| crystal | space group | system | observed | method | result |
|---|---|---|---|---|---|
| Ge2SbScTe5 | P3m1 | - | - | rev-vdW-DF2 | density ρ 6.016 g/cm3; mean distance to the closest neighbouring atom 2.932 Å; length of lattice vector a 4.215 Å; lattice parameter c 17.04 Å; Sc-site bond length averaged over the 6 nearest neighbours 2.951 Å |
| Hf6AlC7 | R-3m, No. 166 | - | - | GGA-PBE | density ρ 11.48 g/cm3; mean distance to the closest neighbouring atom 2.293 Å; length of lattice vector a 3.273 Å; lattice parameter c 55.31 Å; Al-site bond length averaged over the 6 nearest neighbours 2.245 Å |
| epsilon-gallium selenide | - | - | a = 3.755 Å (ε); GaSe (hexagonal): density 5.03 g/cm³ (300 K) | PBE+D3(BJ) | density ρ 5.050 g/cm3; mean distance to the closest neighbouring atom 2.459 Å; length of lattice vector a 3.773 Å; lattice parameter c 15.87 Å; shortest Ga–X distance (X any atom) 2.443 Å |
| KBiTi2O6 | P4/mmm, No. 123 | - | K0.5Bi0.5TiO3 (alloy, tetragonal, P4mm): density 5.77 g/cm³ (ceramic, 298 K, X-ray density, powder XRD Rietveld) | GGA-PBEsol | density ρ 6.208 g/cm3; mean distance to the closest neighbouring atom 2.091 Å; length of lattice vector a 3.895 Å; lattice parameter c 7.753 Å; Ti-site bond length averaged over the 6 nearest neighbours 1.951 Å |
| SrRu2TiO6 | P4/mmm | - | - | r²SCAN | density ρ 6.193 g/cm3; mean distance to the closest neighbouring atom 2.074 Å; length of lattice vector a 3.877 Å; lattice parameter c 7.736 Å; Ru-site bond length averaged over the 6 nearest neighbours 1.952 Å |
| lutetium fluoride | P-3m1, No. 164 | uniaxial strain ε = -2.4% along [0001] | unstrained LuF3 (orthorhombic, Pnma): density 8.3 g/cm³ (298 K) | GGA-PBE | density ρ 7.112 g/cm3; average lateral strain 0.238 % |
| CoNiSi4 | R-3m, No. 166 | - | - | GGA-PBE | density ρ 4.899 g/cm3; mean distance to the closest neighbouring atom 2.311 Å; length of lattice vector a 3.805 Å; lattice parameter c 18.65 Å; Co-site bond length averaged over the 8 nearest neighbours 2.313 Å |
| Sn3SSeTe | I4mm, No. 107 | - | - | GGA-PBEsol | density ρ 6.016 g/cm3; mean distance to the closest neighbouring atom 2.847 Å; length of lattice vector a 4.259 Å; lattice parameter c 18.10 Å; Sn-site bond length averaged over the 6 nearest neighbours 3.019 Å |